Calculated properties

formula, space group, functional, remark, result
K2IrF6, P-3m1, DFT-r2SCAN, -, mean Ir spin magnetic moment including the spin polarization it induces 1 μB
Hf4AgSi4, C2/m, DFT-r2SCAN, -, "resistivity × MFP, worst axis 25.3 ×10⁻¹⁶ Ω m²"
Na2S2O8, P-1, DFT-r2SCAN, -, elastic tensor component C44 22.5 GPa; elastic tensor component C55 23.2 GPa; elastic tensor component C66 21.3 GPa; elastic tensor component C14 2.1 GPa; elastic tensor component C15 -3.4 GPa; elastic tensor component C16 3.5 GPa
LaMg11Pd, C2/m, DFT-r2SCAN, -, imaginary part of the interband dielectric function at 3 eV 9.4; imaginary part of the interband dielectric function at 5 eV 2.1
LaAgGa2, Cmcm, DFT-r2SCAN, -, average net Bader charge per La atom 1.43 e; average net Bader charge per Ag atom -0.62 e; average net Bader charge per Ga atom -0.41 e
TaNb2Pt3, Pmma, DFT-r2SCAN, -, total DOS at the Fermi energy calculated with SOC 0.44 per eV per atom; cohesive energy with SOC 6.66 eV/atom
K3Na2OsO6, C2/m, DFT-r2SCAN, -, theoretical smallest direct gap 0.15 eV; theoretical energy gap including spin-orbit interaction 0.12 eV
TlCuSbTe3, P21/m, r²SCAN+rVV10, -, Tl 6s partial density of states at the Fermi level per eV per Tl atom 0.090; Tl 6p partial density of states at the Fermi level per eV per Tl atom 0.080; Cu 3d partial density of states at the Fermi level per eV per Cu atom 0.26; Sb 5s partial density of states at the Fermi level per eV per Sb atom 0.17; Sb 5p partial density of states at the Fermi level per eV per Sb atom 0.055; Te 5s partial density of states at the Fermi level per eV per Te atom 0.006
MgPdIr2O6, Cmmm, DFT-r2SCAN, -, shear modulus 62.1 GPa; elastic modulus 170 GPa; Poisson coefficient 0.36; calculated density 9.09 g/cm³; B 208 GPa; elastic anisotropy (universal index) 2.7
ScIr6Si4, P-6m2, DFT-r2SCAN, "metallic, and in good metals electrons carry most of the heat", Pugh's ductility index (B/G) 2.45; longitudinal speed of sound 5.46 km s⁻¹; transverse wave speed cT 2.81 km s⁻¹; mean sound velocity vm 3.14 km s⁻¹; Debye temperature θD 385 K; minimum lattice thermal conductivity 1.0 W/m·K
Mg3Rh2Ga9, Immm, DFT-r2SCAN, -, width of the hyperbolic frequency range 0.00 eV; mean interband ε″ (800–2500 nm) 39
simple hexagonal Sn, -, DFT-r2SCAN, -, total DOS at the Fermi energy calculated with SOC 0.47 per eV per atom